First-principles data

calcium silver cadmium silicide (CaAgCdSi2) (I-4m2, no. 119)
functional: hybrid DFT (HSE06)
remark: without LO-TO splitting
ω_max(Γ): 472 1/cm

Pb3S2Se4Sn3 (C2, no. 5)
functional: N12
remark: without LO-TO splitting
ω_max(Γ): 190 1/cm

ZnCdAt4 (P2221)
functional: DFT (r2SCAN)
remark: without LO-TO splitting
ω_max(Γ): 169 1/cm

magnesium zinc mercury sulfide (MgZnHg2S4) (I-42m, no. 121), at the lattice parameters of MgCdHg2S4
functional: PET-OMAD-S (machine-learned potential)
remark: without LO-TO splitting
ω_max(Γ): 293 1/cm